DFT results

r2SCAN gives a-In-Ga-O (In:Ga = 1:1) containing an H_i defect (hydroxyl on Ga and In (O–metal distances 1.98 and 2.03 Å in that order), charge +1, closest O to H outside the hydroxyl at 1.66 Å) (remark: a learned potential made the glass; this method's wavenumbers just missed their lab check) a harmonic vibrational frequency of the O-H stretch of 3175 1/cm, a d_O-H of 0.990 Å and a Q_B(H) of 0.62 e.
optB88-vdW//rev-vdW-DF2 predicts that the reaction CH4* → CH3* + H* on Rh(111) (remark: not checked against measurements) has an energy change of the surface reaction, each species adsorbed on its own of 0.15 eV.
HSE06 gives a pair made of a fluorine interstitial defect and a fluorine interstitial defect in Si (lowest-energy structure taken separately for each charge) (remark: the pair may not be bound) a charge-state transition level (0/+2) referenced to the VBM of 0.01 eV, a pressure coefficient of the (+2/0) transition level relative to the valence band maximum of -36 meV/GPa and a rate of change with pressure of E_C − E_T for the (+2/0) level of 18 meV/GPa.
harmonic transition-state theory on rev-vdW-DF2 gives *SiHN(CH3)2 → *SiN(CH3)2 + *H on NbSi2(10-12) (Si-terminated) (remark: this method missed its lab check on barriers) a log10 of the reverse reaction rate per site in s⁻¹ at unit coverages and 300 °C of 9.0.
r2SCAN+rVV10 predicts that the reaction Zr* + 4 F* + 2 Hacac(g) → Zr vacancy + ZrF2(acac)2(g) + 2 HF(g) at a top Zr atom (originally bonded to already come out onto the surface, 6.4 Å from its site, and has 6 F) on fluorinated monoclinic ZrO2(-111), with 18.0 F per nm² (in a rebuilt form of the surface, 1.33 nm² cell) (remark: this method missed its lab check on which materials etch; the surface has many rebuilt forms, and lower ones may exist; the surface is metastable, as it has a lower form) has an overall ΔE per removed atom of 2.10 eV.
r2SCAN predicts that bcc Mo Σ5 (310)[001] symmetrical tilt grain boundary with Mn impurity (substitutional at the most compressed Mo site, one solute per 0.78 nm²) (remark: this method missed its lab check) has an energy of the segregated solute minus that of the solute on a substitutional site in bulk Mo of 0.08 eV.
RPBE predicts that Al (Fm-3m) (constant hydrostatic P = 4 GPa, tension ∥ [111], other σ_ij relaxed, σ and ε referenced to the state under P alone) has a true axial stress σ_t under 15% tensile strain of 11.0 GPa.
r2SCAN with semicore states gives an O atom (bonded to 4 In at 2.16 to 2.26 Å) in amorphous multicomponent oxide with In, Ga and Zn cations in a mole ratio of 4:2:3 (pristine structure from quench run 2) (remark: such values missed their lab check; a learned potential made the glass) a ¹⁷O C_Q of 2.43 MHz.
PBEsol ΔSCF on r2SCAN+rVV10 geometries predicts that an N atom (in C2H5N; bonded to 2 C, and to 2 Ru of the surface) of the adsorbed product of the step NMe2* → MeN=CH2* + H* (earlier: NMe2 is adsorbed alone) on bare (0001)-oriented ruthenium surface (coverage = 0.99/nm2) (remark: its lab check passed, but had no case like this; the product may have lower forms) has a N 1s BE (vs. E_F, one-point calibration to experiment) of 398.36 eV.
LDA on r2SCAN+rVV10 geometries predicts that a shorted FeCAP made of (001)-oriented Pca21 Hf0.5Zr0.5O2 and Ta(110) electrodes (8-cation-layer monodomain ordered-alloy film, abrupt interfaces, body-centered cubic tantalum strained to match, cubic fluorite as the polarization reference) (remark: not checked against measurements) has an out-of-plane E-field in the film (negative if depolarizing) of 1.8 MV/cm.
r2SCAN+rVV10 predicts that Co6 cluster adsorbed on clean GaN(10-10) (most favorable stacked or standing-up configuration) has a min. d(Co–Co), intracluster of 2.21 Å, a nearest-neighbour distance to surface N of 1.87 Å, a total Bader charge of the cluster of 1.29 e, a m_s of the cluster (Hirshfeld, net) of 13.2 μ_B and a cluster–substrate binding energy excluding the relaxation of the detached cluster (positive = bound) of 10.21 eV.
HSE06 ΔSCF on r2SCAN+rVV10 geometries gives a C atom (in a molecule with no bond to the surface; bonded to N and 2 C; C-N 1.38 Å, C-C 1.40 to 1.41 Å) of intact adsorbed benzotriazole on amorphous SiO2 surface at a coverage of 4.1 Si-CH3 groups per nm² (coverage = 0.69/nm2) (remark: not checked against measurements; one small patch, and a learned potential made the glass) a core-level C 1s binding-energy shift (relative to C bonded to N and 2 C in gaseous benzotriazole, 1.38, 1.40 and 1.41 Å from its heavy neighbours) of -1.22 eV.
ωB97X-D3(BJ) predicts that the silyl-transfer reaction Nb(CH3)3Cl2 + SiH4 → Nb(SiH3)(CH3)3Cl + HCl in the gas phase has a distance between the newly bonded Nb and Si atoms in the first product of 2.56 Å, a first-product Mayer bond order for the newly created Nb–Si bond of 0.96, a Hirshfeld stockholder charge on the first product's niobium atom of 0.69 e, a H-Cl bond length in the second product (bond formed by the reaction) of 1.28 Å and a H-Cl Mayer BO (bond formed, product 2) of 0.99.
rev-vdW-DF2 gives MoONCl3* → MoOCl3* + N* on the Mo/N-terminated β-Mo2N(001) surface (remark: this method missed its lab check; the saddle has no imaginary mode on a rigid slab; the program warned about an electronic state) a forward barrier E_a,fwd, referenced to the adsorbed reactant of 1.63 eV.
HSE06 gives a fluorine dopant on a carbon site in 4H-SiC (polytype 4H, h site of the C sublattice, charge q = +1, relaxed geometry with off-site F) (remark: from a small supercell, whose images affect the defect strongly) a F–Si distance (3rd to 4th nearest Si among the neighbors of F and of its initial site) of 2.50 Å and a F–Si stretching force constant for the 3rd to 4th nearest Si among the neighbors of F and of its initial site of 2.1 eV/Å².
B2GP-PLYP-D3(BJ)//ωB97X-D3(BJ) predicts that gas-phase negative ion production via e⁻ + CF3CH=CHF → CF3CHCH + F⁻ (parent molecule: (E)-1,3,3,3-tetrafluoropropene) (remark: not checked against measurements) has a thermochemical threshold at 0 K of 1.92 eV.
rev-vdW-DF2 predicts that SiH(CH3)2 adsorbed on Ir(111) (remark: some starts fell apart, so it may be short-lived) has a shortest interfacial Si–Ir bond, adsorbate Si to surface Ir of 2.42 Å, a d(C–Si) in the adsorbate of 1.89 Å and a d(Si–H) in the adsorbate of 1.51 Å.
RPBE on r2SCAN geometries predicts that the recoil ejection of Cl from the surface of hydroxylated monoclinic HfO2(-111), with 2.3 terminal OH and 2.3 bridging OH per nm², then modified (OH replaced by Cl: 0.8 per nm²) (kick along the outward normal to the Cl atom, which has 3 Cl-Hf bonds to the surface and is outermost, 1.31 nm² cell at 0 K) (remark: not checked against measurements) has a vertical dissociation energy for removing a neutral chlorine atom at fixed geometry of 5.03 eV.
transition-state theory on r2SCAN+rVV10 gives the reaction C2H5O* + H2 → C2H6O + H* at a full inhibitor layer of iodoethane (bound by EtI + H* → C2H5* + HI; 4.5 per nm²) on amorphous Al2O3 with 7.2 OH per nm² (1.11 nm² cell, gas at 10 Pa) (remark: this method missed its lab check on layers' densities and losses; a lower path may exist; one patch of a glass that a learned potential made; the slab has a lower form) an Arrhenius parameter E_a for the rate constant from the adsorbed state at 250 °C of 1.65 eV, a log10(ν / s⁻¹) of the reaction out of the adsorbed state at 250 °C of 10.0, a log10 of the rate constant from the adsorbed state in s⁻¹ at 250 °C of -5.9, a log10 of the backward rate constant (s⁻¹) at 250 °C of 12.9 and a decadic logarithm of the reaction probability per incident molecule at 250 °C of -19.3.
r2SCAN+rVV10 predicts that Hf adatom on a free-standing 1T-SnS2 monolayer containing a single top-layer S vacancy (adsorption geometry, approach from the underside) (remark: this method missed its lab check) has an atom height above the monolayer mid-plane of -2.28 Å.
r2SCAN predicts that an O atom (bonded to 3 In and 1 Ga; 3.87 Å from the defect) at an O vacancy (charge +2; the missing O was bonded to 2 In, 1 Ga and 1 Zn; nearest metals Zn at 2.0 Å, In at 2.4 Å, Ga at 2.6 Å, In at 2.8 Å and Zn at 3.2 Å) in a-InGaZnO4 cooled at a rate of 3 × 10¹² K/s (remark: such values missed their lab check; a learned potential made the glass) has a ¹⁷O C_Q of -2.76 MHz and an asymmetry parameter η of the electric field gradient tensor of 0.41.
rev-vdW-DF2//r2SCAN+rVV10 gives MoO2Cl2 adsorbed at the fluorinated (-111) face of monoclinic ZrO2, 18.0 F per square nanometre (molecular adsorption, coverage 0.75 nm⁻²) (remark: not checked against measurements; the surface is metastable, as it has a lower form; a bond of the surface opens) an E_ads (negative for stable adsorption) of -0.78 eV.
r2SCAN+rVV10//PBE0-D3(BJ) predicts that the gas-phase reaction WH2Cp2 → WCp2 + H2 (remark: not checked against measurements) has a Δ_rH(298 K) of 176.0 kJ mol⁻¹.
HSE06 on r2SCAN+rVV10 geometries predicts that wurtzite ZnO with uncompensated vacancies on 6.25% of the O sites (stress-free, Zn48O45 cell, lowest unconstrained path found for polarization reversal in 48 formula units) (remark: not checked against measurements) has a polarisation switching barrier of 51.6 meV per formula unit.
HSE06 on r2SCAN geometries gives an In atom (bonded to 5 O; 3.86 Å from the defect) at interstitial H (charge +1; as a hydroxyl; nearest metals Zn at 2.3 Å, Ga at 2.5 Å, Zn at 2.5 Å, In at 2.6 Å and Zn at 2.9 Å) in amorphous multicomponent oxide with In, Ga and Zn cations in a mole ratio of 1:1:4 (remark: such values missed their lab check, which had only other elements; a learned potential made the glass; includes a lasting rearrangement of the glass) a C_Q (e²qQ/h) of ¹¹⁵In of 130 MHz.
TASK on r2SCAN geometries gives InAs (F-43m) at a substitutional C doping level of 6.6×10²⁰ cm⁻³ (As-site dopant fraction x = 3.7%) (regular array of uncharged dopant atoms, r2SCAN+rVV10-optimized cell of the undoped host, spin-orbit effects omitted) (remark: not checked against measurements) a ΔE_V on doping (host-core aligned) of 0.032 eV, a spectral weight retained by the valence band edge of 98 %, a fraction of the valence band edge state on carbon of 2.3 %, a CBM energy of the doped crystal relative to the pristine CBM, after alignment at the host cores of -0.116 eV, a spectral weight retained by the conduction band edge of 93 % and a C contribution to the conduction band minimum of 4.0 %.
B3LYP-D4/C-PCM with 12 explicit outer waters gives InCl4(H2O)2⁻ (aq) (singlet with an octahedral ligand arrangement) a mean In–Cl bond distance of 2.538 Å, an In–water bond distance (avg.) of 2.259 Å, a n_HB donated to outer-shell waters of 4 and a n_HB accepted from outer-shell waters of 8.
ωB97M-V/SMD//B3LYP-D4 gives the second transition state in the aqueous cleavage of the Si-N bond of Si(OH)3-NH2 (a cluster model of silicon nitride) by acid hydrolysis with H3O⁺ (4 further explicit waters, etchant at 1 mol/L, associative path; at this point: H transfer) a WBI(Si–N_leaving) of 0.43, a partial charge on the central Si from IAO population analysis of 1.87 e and a partial charge on the leaving nitrogen from intrinsic atomic orbital analysis of -0.76 e.
HSE06 predicts that cation-deficient wurtzite GaN with 2.08% of cation sites vacant to compensate Zr on 6.25% of cation sites (stress-free, Ga44Zr3N48 SQS supercell, one configuration) (remark: not checked against measurements) has an a-axis lattice parameter of 3.215 Å and a c-axis lattice parameter of 5.197 Å.
B2GP-PLYP-D3(BJ)//ωB97X-D3(BJ) predicts that the gas-phase dissociative electron attachment e⁻ + HfCp(NH2) → HfCp⁻ + NH2 (remark: not checked against measurements; spin-contaminated) has a thermochemical threshold at 0 K of 4.24 eV.
r2SCAN predicts that a freestanding 0.76-nm-thick (111)-oriented thin film of RuSi (Pm-3m) (9 atomic layers, Si-terminated on both sides, T = 300 K, transport along [1-21]) (remark: not checked against measurements) has a ballistic conductance per unit width at E − E_F = -0.2 eV of 7.63 G₀/nm, a ballistic conductance per unit width at E − E_F = -0.1 eV of 7.07 G₀/nm, a ballistic conductance per unit width at E − E_F = +0.1 eV of 6.25 G₀/nm and a ballistic conductance per unit width at E − E_F = +0.2 eV of 4.61 G₀/nm.
r2SCAN+rVV10 predicts that wurtzite AlN co-doped with Ca (16.7% of cation sites) and Zr (16.7% of cation sites) (0 GPa, one Al32Ca8Zr8N48 quasirandom supercell, spatially uniform +P to −P switching through P6_3/mmc) (remark: this method missed its lab check; real films switch at far lower fields) has a theoretical intrinsic coercivity from the steepest slope of the polarization-reversal path, forward of 20.5 MV/cm and an intrinsic coercive field from the maximum slope of the switching path, backward of 19.8 MV/cm.